At the PBE0 level, a pair made of a substitutional Si impurity at the Ga site and a substitutional Li impurity at the Ga site in monoclinic gallium oxide shows a complex binding energy ((Li_Ga–Si_Ga)⁺ from Li_Ga⁰ + Si_Ga⁺, isolated defects minus complex) of 0.46 eV, a complex binding energy ((Li_Ga–Si_Ga)⁰ from Li_Ga⁻ + Si_Ga⁺, isolated defects minus complex) of 0.69 eV and a complex binding energy ((Li_Ga–Si_Ga)⁻ from Li_Ga²⁻ + Si_Ga⁺, isolated defects minus complex) of 0.97 eV.
According to PBE0, a pair made of a F interstitial defect and a substitutional Y impurity at the Hf site in monoclinic hafnium oxide (space group P2_1/c) (remark: Y_Hf–F_i can rearrange into a lower defect; F_i can rearrange into a lower defect) has a complex binding energy ((Y_Hf–F_i)²⁻ from Y_Hf⁻ + F_i⁻, isolated defects minus complex) of 0.24 eV.
According to HSE06, a pair made of a substitutional Y impurity at the Zr site and a substitutional Y impurity at the Zr site in monoclinic zirconia (remark: the host may rearrange around Y_Zr–Y_Zr(+2); the host may rearrange around Y_Zr(+1)) has a complex binding energy ((Y_Zr–Y_Zr)²⁺ from Y_Zr⁺ + Y_Zr⁺, isolated defects minus complex) of 1.22 eV.
At the r2SCAN level, a pair made of a substitutional Cl impurity at the C site and a substitutional B impurity at the Si site in 4H-silicon carbide (space group P6_3mc) shows a complex binding energy ((B_Si–Cl_C)²⁺ from B_Si⁻ + Cl_C³⁺, isolated defects minus complex) of 3.00 eV, a complex binding energy ((B_Si–Cl_C)⁺ from B_Si⁻ + Cl_C²⁺, isolated defects minus complex) of 2.56 eV, a complex binding energy ((B_Si–Cl_C)⁰ from B_Si⁻ + Cl_C⁺, isolated defects minus complex) of 2.18 eV and a complex binding energy ((B_Si–Cl_C)⁻ from B_Si⁻ + Cl_C⁰, isolated defects minus complex) of 1.65 eV.
At the r2SCAN level, C on Si's site next to interstitial O in beta-Si3N4 (space group P63/m) (remark: some electrons of C_Si–O_i(-6) may be the host's own; C_Si–O_i(-6) may not be converged; C_Si–O_i can rearrange into a lower defect; C_Si(-4) can rearrange into a lower defect; some electrons of C_Si(-4) may be the host's own; C_Si(-4) may not be converged; the host may rearrange around O_i(-2)) shows a complex binding energy ((C_Si–O_i)⁶⁻ from C_Si⁴⁻ + O_i²⁻, isolated defects minus complex) of -1.60 eV.
According to r2SCAN, a pair made of a C interstitial defect and P at a substitutional site in c-silicon has a complex binding energy ((P_Si–C_i)⁺ from P_Si⁺ + C_i⁰, isolated defects minus complex) of 0.28 eV and a complex binding energy ((P_Si–C_i)⁰ from P_Si⁺ + C_i⁻, isolated defects minus complex) of 0.95 eV.
At the HSE06 level, a gallium–arsenic divacancy in zinc-blende gallium arsenide (space group F-43m) (remark: v_As can rearrange into a lower defect; v_Ga can rearrange into a lower defect) shows a complex binding energy ((V_As–V_Ga)⁺ from V_As⁺ + V_Ga⁰, isolated defects minus complex) of 2.11 eV, a complex binding energy ((V_As–V_Ga)⁰ from V_As⁺ + V_Ga⁻, isolated defects minus complex) of 2.31 eV and a complex binding energy ((V_As–V_Ga)²⁻ from V_As⁺ + V_Ga³⁻, isolated defects minus complex) of 1.96 eV.
According to HSE06, a pair made of a Ga-site vacancy and a substitutional Mg impurity at the Ga site in α-gallium nitride (remark: Mg_Ga–v_Ga(-4) may not be converged; Mg_Ga–v_Ga can rearrange into a lower defect) has a complex binding energy ((Mg_Ga–V_Ga)⁴⁻ from Mg_Ga⁻ + V_Ga³⁻, isolated defects minus complex) of -1.44 eV.